Calculations on ZrI4 (No. 215) (biaxially strained by +1% in the (001) plane) with mBJ (remark: doubtful) yield an electron effective mass of 2.25 m_e.
With PBEsol+D3(BJ), we obtain for demicheleite-(Cl) (BiSCl) (No. 62) an electron effective mass of 0.81 m_e.
Calculations on YScInN3 (No. 156) (strained +3% in shear between [11-20] and [1-100]) with r²SCAN (remark: doubtful) yield an electron effective mass of 0.48 m_e.
Calculations on AgBiSeTe (No. 160) (biaxially strained by -2.4% in the (11-20) plane) with GGA-PBEsol (remark: doubtful: the k-points may have missed a band edge, or a crossing of bands) yield an electron effective mass of 0.33 m_e.
Calculations on cubic ZrO2 with RPBE yield an electron effective mass of 0.82 m_e.
Calculations on GeHf2N4 (No. 6) with GGA-PBEsol yield an electron effective mass of 0.41 m_e.
With GLLB-SC, we obtain for scheelite-type ZrGeO4 (+2.25% strain along [001], no Poisson relaxation) an electron effective mass of 0.85 m_e.
Calculations on Cd2ZnTe3 (Cm) (Cm order) with GGA-PBEsol yield an electron effective mass of 0.06 m_e.